HSE06 hybrid DFT run on IrCoNi₄Al₆ (space group I4mm), neutral point defect Co_{Ni} (site 1 of 4), supercell of 24 atoms finished: near-Fermi-level density of states (DOS, window half-width ≈ 0.4 eV) = 0.236 states/eV per atom, spin polarization around the Fermi energy = 6.38 %, total spin magnetic moment of the cell = 5.58 Bohr magnetons, maximum site-projected spin moment = 1.371 Bohr magnetons
r2SCAN meta-GGA run on Sc₃ZrO (space group Pm3̄m) finished: near-Fermi-level density of states (DOS, window half-width ≈ 0.4 eV) = 1.259 states/eV per atom
DFT-LDA run on dimanganese boride (Mn₂B) (space group I4/mcm), point defect S_{B}, 1/8 substitution finished: near-Fermi-level density of states (DOS, window half-width ≈ 0.4 eV) = 1.088 states/eV per atom
r2SCAN+SOC run on Y₄PtAl₃ (space group Pmm2), point defect Ir_{Pt}, 1/4 substitution finished: near-Fermi-level density of states (DOS, window half-width ≈ 0.4 eV) = 0.772 states/eV per atom
AM05 run on full-Heusler ScNi₂In finished: near-Fermi-level density of states (DOS, window half-width ≈ 0.4 eV) = 0.671 states/eV per atom
AM05 run on Mn₂Fe₂Ni₃ (space group I4mm) (remark: doubtful) finished: near-Fermi-level density of states (DOS, window half-width ≈ 0.4 eV) = 1.256 states/eV per atom, spin polarization around the Fermi energy = 7.75 %, maximum site-projected spin moment = 2.436 Bohr magnetons
r2SCAN meta-GGA run on TaNbV2N4 (space group P-6m2), Hf substituting for Ta, 1 in 4 finished: near-Fermi-level density of states (DOS, window half-width ≈ 0.4 eV) = 0.322 states/eV per atom
HSEsol run on Ba₃Sc₂TaO₉ (space group P3̄m1) finished: near-Fermi-level density of states (DOS, window half-width ≈ 0.4 eV) = 0.433 states/eV per atom
r2SCAN+rVV10 run on TiZnIn2 (space group P4/mmm), Mn substituting for Ti, 12.5% Mn finished: near-Fermi-level density of states (DOS, window half-width ≈ 0.4 eV) = 0.370 states/eV per atom, spin polarization around the Fermi energy = 6.41 %, maximum site-projected spin moment = 3.928 Bohr magnetons
HSE06 hybrid DFT run on Lu₂Hf₄C₃N₃ (space group P2/m) finished: near-Fermi-level density of states (DOS, window half-width ≈ 0.4 eV) = 0.118 states/eV per atom
r2SCAN meta-GGA run on Co₄NiCu (space group R3), neutral point defect Cᵢ, supercell of 24 atoms finished: near-Fermi-level density of states (DOS, window half-width ≈ 0.4 eV) = 0.836 states/eV per atom, spin polarization around the Fermi energy = -61.35 %, maximum site-projected spin moment = 1.960 Bohr magnetons
r2SCAN meta-GGA run on cubic Laves phase ThOs₂, point defect Cu_{Os}, 1/16 substitution finished: near-Fermi-level density of states (DOS, window half-width ≈ 0.4 eV) = 0.914 states/eV per atom
HSE06 hybrid DFT run on NiAl₈ (space group I4/mmm) finished: near-Fermi-level density of states (DOS, window half-width ≈ 0.4 eV) = 0.353 states/eV per atom
SOGGA11 run on La₂Pd₃RuGe₄ (space group P4̄m2), neutral point defect V_{Ge} (site 1 of 3), supercell of 30 atoms finished: near-Fermi-level density of states (DOS, window half-width ≈ 0.4 eV) = 0.539 states/eV per atom
DFT (PBEsol) run on W3Co2Rh (space group P-1) finished: near-Fermi-level density of states (DOS, window half-width ≈ 0.4 eV) = 0.842 states/eV per atom
DFT (PBEsol) run on Sc₂Ni₃Ge (space group P6₃/mmc) finished: near-Fermi-level density of states (DOS, window half-width ≈ 0.4 eV) = 0.627 states/eV per atom
HSE12s run on Ba₂GaBi₅ (space group I4mm) finished: near-Fermi-level density of states (DOS, window half-width ≈ 0.4 eV) = 0.456 states/eV per atom
SCAN run on Mo3As2P (space group R32) finished: near-Fermi-level density of states (DOS, window half-width ≈ 0.4 eV) = 0.420 states/eV per atom
r2SCAN meta-GGA run on CaNi₃PdGa₆ (space group Amm2) finished: near-Fermi-level density of states (DOS, window half-width ≈ 0.4 eV) = 0.369 states/eV per atom, G_Hill = 47.83 GPa, isotropic Young's modulus in the Voigt–Reuss–Hill (VRH) scheme = 126.3 GPa, CaPd₄Ga₆–CaNi₄Ga₆ mixing energy (P6̄m2 endmembers as reference) = -1.993 meV/atom, ν_VRH = 0.320, vL (polycrystal) = 4.956 km s⁻¹
DFT-LDA run on IrSn₂ (space group Fm3̄m), point defect Be_{Sn}, Be doping level: 12.5% finished: near-Fermi-level density of states (DOS, window half-width ≈ 0.4 eV) = 0.481 states/eV per atom
DFT-LDA run on half-Heusler MgCuSb (space group F-43m), neutral Sb interstitial, 24-atom cell (remark: doubtful: a label or description may not fit the structure that was computed) finished: near-Fermi-level density of states (DOS, window half-width ≈ 0.4 eV) = 0.248 states/eV per atom
HSE06 hybrid DFT run on YCu₃Al₂ (space group P6/mmm), neutral point defect Al_{Cu}, supercell of 54 atoms finished: near-Fermi-level density of states (DOS, window half-width ≈ 0.4 eV) = 0.342 states/eV per atom
MS2 run on V₂Co (space group I4/mcm) finished: near-Fermi-level density of states (DOS, window half-width ≈ 0.4 eV) = 1.093 states/eV per atom
TASK run on Mn5Si3-type Zr₅Si₃ (space group P6₃/mcm), point defect In_{Si}, 1/12 substitution finished: near-Fermi-level density of states (DOS, window half-width ≈ 0.4 eV) = 0.435 states/eV per atom